Simulation summary

transition-state theory on r²SCAN+rVV10 run on bare Cu(111), HfI4 adsorbed on a full inhibitor layer of acetic acid (bound by AcOH → C2H3O2* + ½ H2; 6.7 per nm²), less one molecule per cell,, 1.48 nm² cell, gas at 10 Pa (remark: not checked against measurements; with estimated vibrations) finished: log₁₀ of the equilibrium fractional surface coverage of the undissociated molecule at 250 °C, reactions excluded = -7.9